At the r2SCAN level, N-on-O substitutional defect near the amorphous HfO2/amorphous In3GaZn2O8 heterointerface (6.4 Å into the amorphous In3GaZn2O8 from interface 1) (remark: one site in one model; a metastable level in HSE06; the glass itself may hold the carrier; includes a wider rearrangement of the stack; its depth differs with its charge; the same calculation in HSE06 missed its lab check) shows a +4/+3 CTL referenced to the VBM of amorphous In3GaZn2O8 of 0.48 eV. At the r2SCAN level, N-on-O substitutional defect near the amorphous Al2O3/amorphous In3GaZn2O8 heterointerface (0.1 Å into the amorphous In3GaZn2O8 from interface 1) (remark: one site in one model; the glass itself may hold the carrier; includes a wider rearrangement of the stack; an unsure charge correction; its depth differs with its charge; the same calculation in HSE06 missed its lab check) shows a +5/+4 CTL referenced to the VBM of amorphous In3GaZn2O8 of 0.21 eV, a +4/+3 CTL referenced to the VBM of amorphous In3GaZn2O8 of 1.12 eV, a +4/-1 CTL referenced to the VBM of amorphous In3GaZn2O8 of 1.08 eV and a +3/-1 CTL referenced to the VBM of amorphous In3GaZn2O8 of 1.07 eV.